Crystal  Symmetry  Case  Method  Remark  Result  lab value
WRhCo$_{2}$  P4/mmm  -  PET-OMat-S (machine-learned potential)  without LO-TO splitting  ω$_{max}$(Γ) 237 cm^-1  -
Pt4GeSi3  Pm  -0.5% biaxial strain in the (001) plane  DFT-PBE  -  longest Pt–X distance (X = first-shell neighbor) 3.037 angstrom; lattice strain perpendicular to the (001) planes 0.499 %  -
InGaAsSb  Pmm2  -  PBE+D3(BJ)  doubtful: it includes the strain energy of another functional's geometry  enthalpy of formation -0.13 eV/atom  -
Cu$_{5}$FeSe$_{6}$  P3m1  +3% biaxial strain in the (0001) plane, other dimensions held  DFT-PBEsol  -  mean distance to the closest neighbouring atom 2.388 angstrom; shortest center-to-vertex distance in the Se coordination polyhedron 2.355 angstrom; longest Se–X distance (X = first-shell neighbor) 2.451 angstrom  -
3R-molybdenum disulfide  R3m  -  GLLB-SC  -  CBM effective mass 0.62 m_0  MoS2 (P63/mmc): electron mass = 0.85 m_e (approximate, electron-doped surface layer, density of order 1e13 cm-2, ARPES)
TiTaC$_{2}$  P4/mmm  -  DFT-PBE  without LO-TO splitting  ω$_{max}$(Γ) 623 cm^-1  -
CuSnO$_{2}$  P4mm  -  rev-vdW-DF2  -  enthalpy of formation -0.96 eV/atom  -
fluorite-type cobalt disilicide  -  +2.4% biaxial strain in the (001) plane, other dimensions held  DFT-PBE  -  mean distance to the closest neighbouring atom 2.357 angstrom; shortest center-to-vertex distance in the Si coordination polyhedron 2.357 angstrom; longest Si–X distance (X = first-shell neighbor) 2.357 angstrom  -
GeSn$_{2}$N$_{4}$  P2$_{1}$/m  -  DFT-r2SCAN  -  volume per atom 15.2 Å^3/atom  -
chalcopyrite MgSiAs2  I-42d  -  DFT-r2SCAN  -  volume per atom 23.4 Å^3/atom  -
Cu$_{6}$Al$_{5}$  C2/c  +2% biaxial strain in the (001) plane  DFT (LDA)  -  density of states within about 0.4 eV of the Fermi energy 0.332 states/eV per atom  -
Al3GaAs4  P-43m  -  DFT-r2SCAN  -  direction-averaged hole mass m$_{h}$ (harmonic mean) 0.219 m_0  -